Calculated properties

crystal; space group; method; result
intermetallic CaYIrZn; C2; DFT-r2SCAN; cell volume per atom 22.9 A^3/atom
W3MoC4; P-6m2; PET-OMAD-S (machine-learned potential); "Hill shear modulus 244.4 GPa; Young's modulus E in the Hill approximation 596.8 GPa; c11 626.4 GPa; c12 185.9 GPa; c13 197.0 GPa; c33 821.1 GPa"